Calculated properties

| compound | case | theory | remark | result |
|---|---|---|---|---|
| bare Mo(110) | reaction Hf(NMe2)4 → Hf(NMe2)3* + NMe2* (Hf(NMe2)4 = tetrakis(dimethylamido)hafnium) at a full inhibitor layer of butanethiol (bound by BuSH → C4H9S* + ½ H2; 5.9 per nm²), less one molecule per cell,, 1.54 nm² cell | r²SCAN+rVV10 | not checked against measurements; a surface atom is drawn up, over an unknown barrier; from a constrained structure, not a true saddle | apparent activation energy relative to the separated reactants 5.69 eV; surface reaction barrier starting from the adsorbed state 6.27 eV; increase in TS energy caused by the inhibitor, relative to the uninhibited surface, each at its best site 8.89 eV |
| a-SiO2 | reaction Si-O + H2O → Si-OH + H-O of one molecule with one Si-O bond, mean over 3 typical bonds | rev-vdW-DF2 on r²SCAN+rVV10 geometries | barely checked against measurements; a learned potential made the glass; probably about 0.2 eV too low, to judge by coupled cluster on molecules | relative TS energy ΔE_TS (w.r.t. the gas-phase reactant and guest-free glass) 1.22 eV; E_TS − E(lowest state of the molecule beside the bond) 1.56 eV |
| clean W(110) | reaction [C5H7O2]* + MoO2Cl2 → Cl* + [C5H7O2]MoO2Cl* at a full inhibitor layer of acetylacetone (enol) (bound by Hacac → C5H7O2* + ½ H2; 2.7 per nm²), 1.48 nm² cell | rev-vdW-DF2//r²SCAN+rVV10 | not checked against measurements; an unconfirmed saddle; the top may be a constrained point on the way into the layer | apparent activation energy relative to the separated reactants 0.47 eV; surface reaction barrier starting from the adsorbed state 0.99 eV |
| TiN (100), bare | reaction MoO2Cl2 → MoO2Cl* + Cl* at a full inhibitor layer of butylphosphonic acid (bound by BuPO3H2 → PC4H10O3* + ½ H2; 5.6 per nm²), less one molecule per cell,, 1.78 nm² cell | r²SCAN+rVV10 | not checked against measurements | apparent activation energy relative to the separated reactants 0.06 eV; increase in TS energy caused by the inhibitor, relative to the uninhibited surface, each at its best site 4.02 eV; reaction energy to the adsorbed products, relative to the separated reactants -0.33 eV |
| bare Ru(0001) | reaction [C4H10O3P]H* + Hf(OtBu)4 → [C4H10O3P]Hf(OtBu)3* + tBuOH (Hf(OtBu)4 = tetrakis(tert-butoxo)hafnium) at a full inhibitor layer of butylphosphonic acid (bound by BuPO3H2 → PC4H10O3* + ½ H2; 5.7 per nm²), 1.57 nm² cell | optB88-vdW//r²SCAN+rVV10 | not checked against measurements; from a constrained structure, not a true saddle; its electronic state is in doubt; the reference layer relaxed to a lower form | apparent activation energy relative to the separated reactants 3.92 eV; surface reaction barrier starting from the adsorbed state 5.02 eV |
| clean Cu(111) | reaction C5HF6O2* + H2O → Hhfac + OH* at a full inhibitor layer of hexafluoroacetylacetone (enol) (bound by Hhfac → C5HO2F6* + ½ H2; 2.7 per nm²), 1.48 nm² cell | optB88-vdW//r²SCAN+rVV10 | r2SCAN+rVV10 missed its lab check on layers' densities and losses | apparent activation energy relative to the separated reactants 0.54 eV; reaction energy to the adsorbed products, relative to the separated reactants 0.50 eV; net reaction energy with reactants and products at infinite separation 0.80 eV; desorption energy of the gaseous by-product 0.30 eV |
| amorphous HfO2 with 6.7 OH per nm² | reaction [C6H5S]* + HfCl4 → Cl* + [C6H5S]HfCl3 at a full inhibitor layer of benzenethiol (bound by PhSH + OH* → C6H5S* + H2O; 4.2 per nm²), less one molecule per cell,, 1.19 nm² cell | r²SCAN+rVV10 | not checked against measurements; from a constrained structure, not a true saddle; one patch of a glass that a learned potential made; the products lie above the transition state | apparent activation energy relative to the separated reactants -0.70 eV |
| a-Al2O3 (7.2 OH/nm²) | reaction [C6H6N]* + MoCl5 → Cl* + [C6H6N]MoCl4 at a full inhibitor layer of aniline (bound by aniline + OH* → C6H6N* + H2O; 4.5 per nm²), less one molecule per cell,, 1.11 nm² cell | optB88-vdW//r²SCAN+rVV10 | not checked against measurements; from a constrained structure, not a true saddle; one patch of a glass that a learned potential made; the slab has a lower form | apparent activation energy relative to the separated reactants -0.42 eV; surface reaction barrier starting from the adsorbed state 0.44 eV |
| amorphous Si3N4 with 4.3 NH2 and 4.3 NH per nm² | reaction Mo(CO)6 → Mo(CO)5* + CO at a full inhibitor layer of 2,2,6,6-tetramethyl-3,5-heptanedione (enol) (bound by Hthd + NH2* → C11H19O2* + NH3; 1.7 per nm²), 1.16 nm² cell | rev-vdW-DF2//r²SCAN+rVV10 | not checked against measurements; from a constrained structure, not a true saddle; its edge-sharing tetrahedra may be unusually reactive; one patch of a glass that a learned potential made; the slab has a lower form | apparent activation energy relative to the separated reactants 5.37 eV; surface reaction barrier starting from the adsorbed state 5.71 eV; increase in TS energy caused by the inhibitor, relative to the uninhibited surface, each at its best site 4.70 eV |
| a-Ta2O5 (4.7 OH/nm²) | reaction [C5H13O2Si]* + Ru(tmm)(CO)3 → [C5H13O2Si]Ru(tmm)(CO)2* + CO (Ru(tmm)(CO)3 = tricarbonyl(trimethylenemethane)ruthenium) at a full inhibitor layer of trimethoxy(propyl)silane (bound by Si(nPr)(OMe)3 + H* → SiC5H13O2* + CH4O; 1.6 per nm²), less one molecule per cell,, 1.27 nm² cell | optB88-vdW//r²SCAN+rVV10 | not checked against measurements; an unconfirmed saddle; one patch of a glass that a learned potential made; the slab has a lower form | apparent activation energy relative to the separated reactants 1.13 eV; surface reaction barrier starting from the adsorbed state 1.95 eV |
| amorphous SrTiO3 | reaction Ti-O + H2O → Ti-OH + H-O of one molecule with one Ti-O bond, lowest found in a search over such bonds | rev-vdW-DF2 on r²SCAN+rVV10 geometries | barely checked against measurements; a learned potential made the glass; probably about 0.2 eV too low, to judge by coupled cluster on molecules; the search is unsure in glasses with a metal; the molecule may have easier ways to react; the attacked bond doesn't fully break; a higher saddle may lie on the way | relative TS energy ΔE_TS (w.r.t. the gas-phase reactant and guest-free glass) -0.36 eV |